Simulation summary

At the ωB97M-V//ωB97X-D3(BJ) level, gaseous TaO2Br (name: bromodioxotantalum) shows a Ta 5d component of the MO hosting the attached electron after geometry relaxation of the anion of 51 %, a Ta 6s component of the MO hosting the attached electron after geometry relaxation of the anion of 37 %, an O 2p component of the MO hosting the attached electron after geometry relaxation of the anion of 4 %, a share of the attached electron's orbital in the relaxed anion not accounted for by the isolated atoms' occupied shells of 6 % and a root-mean-square orbital radius r_rms of the excess electron (relaxed anion) of 1.6 angstrom.

At the ωB97M-V//ωB97X-D3(BJ) level, gaseous TaCl3I (name: trichloroiodotantalum) shows a Ta 5d component of the MO hosting the attached electron after geometry relaxation of the anion of 70 %, a Cl 3p component of the MO hosting the attached electron after geometry relaxation of the anion of 16 %, an I 5p component of the MO hosting the attached electron after geometry relaxation of the anion of 8 %, a share of the attached electron's orbital in the relaxed anion not accounted for by the isolated atoms' occupied shells of 7 % and a root-mean-square orbital radius r_rms of the excess electron (relaxed anion) of 1.8 angstrom.

At the ωB97M-V//ωB97X-D3(BJ) level, gaseous Ta(SH)5 (name: pentakis(sulfanyl)tantalum) shows a Ta 5d component of the MO hosting the attached electron after geometry relaxation of the anion of 80 %, a H 1s component of the MO hosting the attached electron after geometry relaxation of the anion of 8 %, a S 3p component of the MO hosting the attached electron after geometry relaxation of the anion of 5 %, a share of the attached electron's orbital in the relaxed anion not accounted for by the isolated atoms' occupied shells of 4 % and a root-mean-square orbital radius r_rms of the excess electron (relaxed anion) of 1.7 angstrom.

At the ωB97M-V//ωB97X-D3(BJ) level, gaseous TaF5(PH3) (name: pentafluoro(phosphine)tantalum) shows a Ta 5d component of the MO hosting the attached electron after geometry relaxation of the anion of 61 %, a F 2p component of the MO hosting the attached electron after geometry relaxation of the anion of 17 %, a H 1s component of the MO hosting the attached electron after geometry relaxation of the anion of 8 %, a share of the attached electron's orbital in the relaxed anion not accounted for by the isolated atoms' occupied shells of 10 % and a root-mean-square orbital radius r_rms of the excess electron (relaxed anion) of 1.7 angstrom.

At the ωB97M-V//ωB97X-D3(BJ) level, gaseous TaCl5(AsH3) (name: (arsine)pentachlorotantalum) shows a Ta 5d component of the MO hosting the attached electron after geometry relaxation of the anion of 67 %, a Cl 3p component of the MO hosting the attached electron after geometry relaxation of the anion of 25 %, a share of the attached electron's orbital in the relaxed anion not accounted for by the isolated atoms' occupied shells of 6 % and a root-mean-square orbital radius r_rms of the excess electron (relaxed anion) of 1.8 angstrom.

At the ωB97M-V//ωB97X-D3(BJ) level, gaseous TaCl5(py) (name: pentachloro(pyridine)tantalum) shows a Ta 5d component of the MO hosting the attached electron after geometry relaxation of the anion of 68 %, a Cl 3p component of the MO hosting the attached electron after geometry relaxation of the anion of 22 %, a share of the attached electron's orbital in the relaxed anion not accounted for by the isolated atoms' occupied shells of 6 % and a root-mean-square orbital radius r_rms of the excess electron (relaxed anion) of 1.8 angstrom.

According to ωB97M-V//ωB97X-D3(BJ), gaseous TaO (name: tantalum monoxide) has a Ta 5d component of the MO hosting the attached electron after geometry relaxation of the anion of 99 % and a root-mean-square orbital radius r_rms of the excess electron (relaxed anion) of 1.4 angstrom.

According to ωB97M-V//ωB97X-D3(BJ), gaseous Ta(SiH3)Cl4 (name: tetrachloro(silyl)tantalum) has a Ta 5d component of the MO hosting the attached electron after geometry relaxation of the anion of 73 %, a Cl 3p component of the MO hosting the attached electron after geometry relaxation of the anion of 20 %, a share of the attached electron's orbital in the relaxed anion not accounted for by the isolated atoms' occupied shells of 6 % and a root-mean-square orbital radius r_rms of the excess electron (relaxed anion) of 1.7 angstrom.

At the ωB97M-V//ωB97X-D3(BJ) level, gaseous TaF4(OiPr) (name: tetrafluoro(isopropoxo)tantalum) shows a Ta 5d component of the MO hosting the attached electron after geometry relaxation of the anion of 64 %, a Ta 6s component of the MO hosting the attached electron after geometry relaxation of the anion of 14 %, a F 2p component of the MO hosting the attached electron after geometry relaxation of the anion of 9 %, a share of the attached electron's orbital in the relaxed anion not accounted for by the isolated atoms' occupied shells of 7 % and a root-mean-square orbital radius r_rms of the excess electron (relaxed anion) of 1.6 angstrom.

According to ωB97M-V//ωB97X-D3(BJ), gaseous Ta(NtBu)(NEt2)3 (name: (tert-butylimido)tris(diethylamido)tantalum (TBTDET)) (remark: the ion is at best metastable) has a Ta 5d component of the MO hosting the attached electron after geometry relaxation of the anion of 72 %, a Ta 6s component of the MO hosting the attached electron after geometry relaxation of the anion of 10 %, a N 2p component of the MO hosting the attached electron after geometry relaxation of the anion of 6 % and a root-mean-square orbital radius r_rms of the excess electron (relaxed anion) of 1.8 angstrom.

At the ωB97M-V//ωB97X-D3(BJ) level, gaseous Ta(OH)2 (name: dihydroxotantalum) shows a Ta 5d component of the MO hosting the attached electron after geometry relaxation of the anion of 96 % and a root-mean-square orbital radius r_rms of the excess electron (relaxed anion) of 1.4 angstrom.

At the ωB97M-V//ωB97X-D3(BJ) level, gaseous Ta(NtBu)(OH)3 (name: (tert-butylimido)trihydroxotantalum) (remark: the ion is at best metastable) shows a Ta 5d component of the MO hosting the attached electron after geometry relaxation of the anion of 58 %, a Ta 6s component of the MO hosting the attached electron after geometry relaxation of the anion of 21 %, an O 2p component of the MO hosting the attached electron after geometry relaxation of the anion of 6 %, a share of the attached electron's orbital in the relaxed anion not accounted for by the isolated atoms' occupied shells of 7 % and a root-mean-square orbital radius r_rms of the excess electron (relaxed anion) of 1.9 angstrom.

According to ωB97M-V//ωB97X-D3(BJ), gaseous Ta(NEtMe) (name: (ethylmethylamido)tantalum) has a Ta 5d component of the MO hosting the attached electron after geometry relaxation of the anion of 98 % and a root-mean-square orbital radius r_rms of the excess electron (relaxed anion) of 1.5 angstrom.

At the ωB97M-V//ωB97X-D3(BJ) level, gaseous TaMe (name: methyltantalum) shows a Ta 5d component of the MO hosting the attached electron after geometry relaxation of the anion of 93 %, a share of the attached electron's orbital in the relaxed anion not accounted for by the isolated atoms' occupied shells of 5 % and a root-mean-square orbital radius r_rms of the excess electron (relaxed anion) of 1.6 angstrom.

According to ωB97M-V//ωB97X-D3(BJ), gaseous Ta(NtBu)F2 (name: (tert-butylimido)difluorotantalum) has a Ta 5d component of the MO hosting the attached electron after geometry relaxation of the anion of 52 %, a Ta 6s component of the MO hosting the attached electron after geometry relaxation of the anion of 46 % and a root-mean-square orbital radius r_rms of the excess electron (relaxed anion) of 1.9 angstrom.

At the ωB97M-V//ωB97X-D3(BJ) level, gaseous Ta(O)Me (name: methyloxotantalum) shows a Ta 5d component of the MO hosting the attached electron after geometry relaxation of the anion of 80 %, a Ta 6s component of the MO hosting the attached electron after geometry relaxation of the anion of 12 %, a share of the attached electron's orbital in the relaxed anion not accounted for by the isolated atoms' occupied shells of 5 % and a root-mean-square orbital radius r_rms of the excess electron (relaxed anion) of 1.6 angstrom.

According to ωB97M-V//ωB97X-D3(BJ), gaseous TaCl3 (name: tantalum trichloride) (remark: a ground state's spin is unsure) has a Ta 5d component of the MO hosting the attached electron after geometry relaxation of the anion of 83 %, a Cl 3p component of the MO hosting the attached electron after geometry relaxation of the anion of 13 %, a share of the attached electron's orbital in the relaxed anion not accounted for by the isolated atoms' occupied shells of 5 % and a root-mean-square orbital radius r_rms of the excess electron (relaxed anion) of 1.5 angstrom.

At the ωB97M-V//ωB97X-D3(BJ) level, gaseous Ta(NEt2) (name: (diethylamido)tantalum) shows a Ta 5d component of the MO hosting the attached electron after geometry relaxation of the anion of 98 % and a root-mean-square orbital radius r_rms of the excess electron (relaxed anion) of 1.5 angstrom.

At the ωB97M-V//ωB97X-D3(BJ) level, gaseous Ta(NtBu)(NEt2)2 (name: (tert-butylimido)bis(diethylamido)tantalum) shows a Ta 5d component of the MO hosting the attached electron after geometry relaxation of the anion of 61 %, a Ta 6s component of the MO hosting the attached electron after geometry relaxation of the anion of 33 % and a root-mean-square orbital radius r_rms of the excess electron (relaxed anion) of 2.0 angstrom.